Within PBEsol, wurtzite-structure GaN with 33.3% of its cation sites occupied by In ((0001) film, -1% epitaxial strain, one Ga₃₂In₁₆N₄₈ SQS supercell, single-domain state) (remark: not checked against measurements) is found to have a piezoelectric constant e33 of 0.79 C m⁻², a piezoelectric constant e31 of -0.59 C m⁻², a piezoelectric constant e15 of -0.39 C m⁻² and a piezoelectric stress constant e31,f of a clamped thin film of -0.82 C m⁻².

Within LDA, (Be, Ge)-codoped w-AlN with Be on 16.7% and Ge on 16.7% of cation sites (zero pressure, one Al₃₂Be₈Ge₈N₄₈ SQS, single-domain state) (remark: not checked against measurements) is found to have a piezoelectric constant e33 of 1.33 C m⁻², a piezoelectric constant e31 of -0.52 C m⁻², a piezoelectric constant e15 of -0.30 C m⁻² and a piezoelectric stress constant e31,f of a clamped thin film of -0.89 C m⁻².

Within LDA, wurtzite AlN alloyed with Y at 16.7% of cation sites, with Y filling contiguous (0001) planes in turn (single-domain configuration, supercell of Al₄₀Y₈N₄₈, σ_ij = 0 for all components) (remark: not checked against measurements) is found to have a piezoelectric constant e33 of 1.48 C m⁻², a piezoelectric constant e31 of -0.49 C m⁻², a piezoelectric constant e15 of -0.61 C m⁻² and a piezoelectric stress constant e31,f of a clamped thin film of -1.07 C m⁻².

Within LDA, wurtzite GaN with Mg on 6.25% of the cation sites and compensating vacancies on 2.08% of the N sites (stress-free, one quasi-random Ga45Mg3N47 cell, single domain) (remark: not checked against measurements) is found to have a piezoelectric constant e33 of 0.88 C m⁻², a piezoelectric constant e31 of -0.50 C m⁻², a piezoelectric constant e15 of -0.34 C m⁻² and a piezoelectric stress constant e31,f of a clamped thin film of -0.73 C m⁻².

Within r2SCAN, wurtzite-structure ZnO with 25% of its cation sites occupied by Be ((0001) film, -2% epitaxial strain, one Zn₃₆Be₁₂O₄₈ SQS supercell, single-domain state) (remark: not checked against measurements; linear only in small strains) is found to have a piezoelectric constant e33 of 0.60 C m⁻², a piezoelectric constant e31 of -0.85 C m⁻², a piezoelectric constant e15 of -0.53 C m⁻² and a piezoelectric stress constant e31,f of a clamped thin film of -1.10 C m⁻².

Within HSE06, wurtzite GaN with Sr on 12.5% of the cation sites and Ti on 12.5% of the cation sites (stress-free, one quasi-random Ga36Sr6Ti6N48 cell, single domain) (remark: not checked against measurements) is found to have a piezoelectric constant e33 of 0.84 C m⁻², a piezoelectric constant e31 of -0.24 C m⁻², a piezoelectric constant e15 of -0.25 C m⁻² and a piezoelectric stress constant e31,f of a clamped thin film of -0.54 C m⁻².

Within r2SCAN, wurtzite-structure AlN with 8.33% of its cation sites occupied by Y ((0001) film, -2% epitaxial strain, one Al₄₄Y₄N₄₈ SQS supercell, single-domain state) (remark: not checked against measurements) is found to have a piezoelectric constant e33 of 1.28 C m⁻², a piezoelectric constant e31 of -0.75 C m⁻², a piezoelectric constant e15 of -0.49 C m⁻² and a piezoelectric stress constant e31,f of a clamped thin film of -1.16 C m⁻².

(Mg, Ti)-codoped w-GaN with Mg on 8.33% and Ti on 8.33% of cation sites ((0001) film, 0% epitaxial strain, one Ga₄₀Mg₄Ti₄N₄₈ SQS supercell, single-domain state) was studied in r2SCAN (remark: not checked against measurements), where its piezoelectric constant e33 equals 0.92 C m⁻², its piezoelectric constant e31 equals -0.40 C m⁻², its piezoelectric constant e15 equals -0.24 C m⁻² and its piezoelectric stress constant e31,f of a clamped thin film equals -0.67 C m⁻².

Within r2SCAN, Zr-doped Pca21 HfO₂, 50% of cation sites, with (010)-layered dopants occupying adjacent cation planes in sequence (unstressed Hf₁₆Zr₁₆O₆₄ supercell, single-domain, long axis labelled 1, positive 3 along the polarization relative to the fluorite parent phase) (remark: not checked against measurements) is found to have a piezoelectric constant e33 of -1.38 C m⁻², a piezoelectric constant e31 of -1.88 C m⁻², a piezoelectric constant e32 of -1.66 C m⁻², a piezoelectric constant e15 of -0.29 C m⁻² and a piezoelectric constant e24 of 0.68 C m⁻².

Within LDA, La,Sc-codoped polar orthorhombic (Pca2_1) HfO₂ with La on 6.25% and Sc on 6.25% of the cation sites and compensating vacancies on 3.12% of the O sites (fully relaxed, one Hf₂₈La₂Sc₂O₆₂ special quasirandom structure (SQS), single-domain, x_1 along the long axis and x_3 along P, with P referenced to fluorite) (remark: not checked against measurements) is found to have a piezoelectric constant e33 of -1.55 C m⁻², a piezoelectric constant e31 of -0.93 C m⁻², a piezoelectric constant e32 of -1.54 C m⁻², a piezoelectric constant e15 of -0.09 C m⁻² and a piezoelectric constant e24 of 0.58 C m⁻².

Within PBEsol, wurtzite-structure ZnO with 33.3% of its cation sites occupied by Mg (zero pressure, one Zn₃₂Mg₁₆O₄₈ SQS, single-domain state) (remark: not checked against measurements) is found to have a piezoelectric constant e33 of 1.38 C m⁻², a piezoelectric constant e31 of -0.64 C m⁻², a piezoelectric constant e15 of -0.47 C m⁻² and a piezoelectric stress constant e31,f of a clamped thin film of -1.38 C m⁻².

Within r2SCAN, wurtzite-structure AlN with 33.3% of its cation sites occupied by Gd ((0001) film, -1% epitaxial strain, one Al₃₂Gd₁₆N₄₈ SQS supercell, single-domain state) (remark: not checked against measurements) is found to have a piezoelectric constant e33 of 1.52 C m⁻², a piezoelectric constant e31 of -0.79 C m⁻², a piezoelectric constant e15 of -0.53 C m⁻² and a piezoelectric stress constant e31,f of a clamped thin film of -1.53 C m⁻².

Within HSE06, wurtzite-structure Al₀.₆₇Sc₀.₃₃N with 8.33% of its cation sites occupied by Y (zero pressure, one Al₂₈Sc₁₆Y₄N₄₈ SQS, single-domain state) (remark: not checked against measurements) is found to have a piezoelectric constant e33 of 2.62 C m⁻², a piezoelectric constant e31 of -0.73 C m⁻², a piezoelectric constant e15 of -0.26 C m⁻² and a piezoelectric stress constant e31,f of a clamped thin film of -2.52 C m⁻².

Within r2SCAN, wurtzite Al₀.₇₅Sc₀.₂₅N doped with Ca on 18.8% of cation sites and charge-compensated by vacancies on 6.25% of the N sites (zero pressure, one Al₂₇Sc₁₂Ca₉N₄₅ SQS, single-domain state) (remark: not checked against measurements) is found to have a piezoelectric constant e33 of 2.57 C m⁻², a piezoelectric constant e31 of -0.46 C m⁻², a piezoelectric constant e15 of -0.22 C m⁻² and a piezoelectric stress constant e31,f of a clamped thin film of -2.29 C m⁻².

wurtzite-structure Al₀.₆₇Sc₀.₃₃N with 8.33% of its cation sites occupied by Y ((0001) film, 0% epitaxial strain, one Al₂₈Sc₁₆Y₄N₄₈ SQS supercell, single-domain state) was studied in r2SCAN+rVV10 (remark: not checked against measurements), where its piezoelectric constant e33 equals 2.60 C m⁻², its piezoelectric constant e31 equals -0.74 C m⁻², its piezoelectric constant e15 equals -0.28 C m⁻² and its piezoelectric stress constant e31,f of a clamped thin film equals -2.51 C m⁻².

polar o-HfO₂ with 6.25% of the cations replaced by Nd and 1.56% of the O sites left vacant as compensation ((001)-oriented film, ε = +2% (biaxial), one Hf₃₀Nd₂O₆₃ special quasirandom structure, monodomain, x1 along the long cell axis, x3 along P referenced to fluorite) was studied in r2SCAN (remark: not checked against measurements), where its piezoelectric constant e33 equals -2.25 C m⁻², its piezoelectric constant e31 equals -3.86 C m⁻², its piezoelectric constant e32 equals -2.13 C m⁻², its piezoelectric constant e15 equals -0.81 C m⁻² and its piezoelectric constant e24 equals 0.28 C m⁻².

(Be, Si)-codoped w-AlN with Be on 16.7% and Si on 16.7% of cation sites (zero pressure, one Al₃₂Be₈Si₈N₄₈ SQS, single-domain state) was studied in PBEsol (remark: not checked against measurements), where its piezoelectric constant e33 equals 1.40 C m⁻², its piezoelectric constant e31 equals -0.47 C m⁻², its piezoelectric constant e15 equals -0.25 C m⁻² and its piezoelectric stress constant e31,f of a clamped thin film equals -0.87 C m⁻².

Within PBEsol, polar orthorhombic (Pca21) HfO2 with uncompensated vacancies on 1.56% of the O sites ((111) film at -2% biaxial strain, Hf32O63 cell, single domain, axis 1 the long one and 3 along the polarization as counted from fluorite) (remark: not checked against measurements) is found to have a piezoelectric constant e33 of -1.81 C m⁻², a piezoelectric constant e31 of -1.13 C m⁻², a piezoelectric constant e32 of -1.47 C m⁻², a piezoelectric constant e15 of -0.11 C m⁻² and a piezoelectric constant e24 of 0.74 C m⁻².

wurtzite AlN with Be on 18.8% of the cation sites and compensating vacancies on 6.25% of the N sites (stress-free, one quasi-random Al39Be9N45 cell, single domain) was studied in HSE06 (remark: not checked against measurements), where its piezoelectric constant e33 equals 1.39 C m⁻², its piezoelectric constant e31 equals -0.50 C m⁻², its piezoelectric constant e15 equals -0.24 C m⁻² and its piezoelectric stress constant e31,f of a clamped thin film equals -0.94 C m⁻².

Within r2SCAN, polar o-Hf₀.₅Zr₀.₅O₂ with 6.25% of the cations replaced by Ti ((001)-oriented film, ε = +2% (biaxial), one Hf₁₅Zr₁₅Ti₂O₆₄ special quasirandom structure, monodomain, x1 along the long cell axis, x3 along P referenced to fluorite) (remark: not checked against measurements) is found to have a piezoelectric constant e33 of -2.31 C m⁻², a piezoelectric constant e31 of -4.25 C m⁻², a piezoelectric constant e32 of -2.29 C m⁻², a piezoelectric constant e15 of -0.87 C m⁻² and a piezoelectric constant e24 of 0.46 C m⁻².

Within PBEsol, (Ca, Hf)-codoped w-Al₀.₇₅Sc₀.₂₅N with Ca on 8.33% and Hf on 8.33% of cation sites (zero pressure, one Al₂₈Sc₁₂Hf₄Ca₄N₄₈ SQS, single-domain state) (remark: not checked against measurements) is found to have a piezoelectric constant e33 of 2.85 C m⁻², a piezoelectric constant e31 of -0.78 C m⁻², a piezoelectric constant e15 of -0.27 C m⁻² and a piezoelectric stress constant e31,f of a clamped thin film of -3.00 C m⁻².

(Li, Ga)-codoped w-ZnO with Li on 25% and Ga on 25% of cation sites (zero pressure, one Zn₂₄Li₁₂Ga₁₂O₄₈ SQS, single-domain state) was studied in LDA (remark: not checked against measurements), where its piezoelectric constant e33 equals 1.32 C m⁻², its piezoelectric constant e31 equals -0.58 C m⁻², its piezoelectric constant e15 equals -0.53 C m⁻² and its piezoelectric stress constant e31,f of a clamped thin film equals -1.17 C m⁻².

Within HSE06, Sc,Nb-codoped polar orthorhombic HfO₂ (Pca2₁) with 12.5% Sc and 12.5% Nb on the cation sites (fully relaxed, one Hf₂₄Sc₄Nb₄O₆₄ special quasirandom structure (SQS), single-domain, x_1 along the long axis and x_3 along P, with P referenced to fluorite) (remark: not checked against measurements) is found to have a piezoelectric constant e33 of -1.43 C m⁻², a piezoelectric constant e31 of -2.64 C m⁻², a piezoelectric constant e32 of -1.75 C m⁻², a piezoelectric constant e15 of -0.49 C m⁻² and a piezoelectric constant e24 of 0.58 C m⁻².

Within LDA, Pca21-phase Hf₀.₅Zr₀.₅O₂ with aluminum on 6.25% of its cation sites, 1.56% of its O sites vacant to compensate and a further 3.12% vacant without compensation (fully relaxed, one Hf₁₅Zr₁₅Al₂O₆₁ special quasirandom structure (SQS), single-domain, x_1 along the long axis and x_3 along P, with P referenced to fluorite) (remark: not checked against measurements) is found to have a piezoelectric constant e33 of -1.36 C m⁻², a piezoelectric constant e31 of -0.92 C m⁻², a piezoelectric constant e32 of -1.02 C m⁻², a piezoelectric constant e15 of -0.06 C m⁻² and a piezoelectric constant e24 of 0.94 C m⁻².